Simulation summary

- A-type La2O3, La vacancy next to Hf at the La position, charge -3, spin 1/2, about C1 symmetry, nucleus: La with 7 O at 2.32 to 2.90 Å, 3.75 Å from the atom with the most spin: r2SCAN on HSE06 geometries (remark: not fully relaxed; probably depends on the cell's size; the isotropic part lacks core polarization) ¹³⁹La Fermi contact hyperfine coupling 36.6 MHz, anisotropic HF constant b of ¹³⁹La (defined by A∥ = a + 2b) 4.76 MHz
- corundum (Al2O3), Y at the Al position next to La at the Al position, charge +1, spin 1/2, about C1 symmetry, nucleus: La with 10 O at 2.15 to 3.01 Å, part of the defect, 4.1 Å from the atom with the most spin: DD-PBE0 on HSE06 geometries (remark: the isotropic part lacks core polarization) ¹³⁹La Fermi contact hyperfine coupling 65.2 MHz, anisotropic HF constant b of ¹³⁹La (defined by A∥ = a + 2b) 50.3 MHz
- monoclinic HfO2 (P2_1/c), Nb at the Hf position next to La at the Hf position, charge -1, spin 1/2, about C1 symmetry, nucleus: La with 7 O at 2.25 to 2.44 Å, part of the defect, 3.34 Å from the atom with the most spin: DD-PBE0 on HSE06 geometries (remark: hardly checked against measurements for such a metal; the isotropic part lacks core polarization) ¹³⁹La Fermi contact hyperfine coupling 1.93 MHz, anisotropic HF constant b of ¹³⁹La (defined by A∥ = a + 2b) 0.52 MHz
- ordered Hf0.5Zr0.5O2 (Pc), La at the Hf position next to C at the O position, polar orthorhombic phase, Hf and Zr in alternate (001) planes, charge 0, spin 1/2, on the O site with 2 Hf and 2 Zr at a mean 2.19 Å, about C1 symmetry, nucleus: La with 7 O at 2.29 to 2.79 Å and 1 C at 2.58 Å, part of the defect, 2.58 Å from the atom with the most spin: DD-PBE0 on HSE06 geometries (remark: this charge is never the stable one; the isotropic part lacks core polarization) ¹³⁹La Fermi contact hyperfine coupling -17.7 MHz, anisotropic HF constant b of ¹³⁹La (defined by A∥ = a + 2b) 7.28 MHz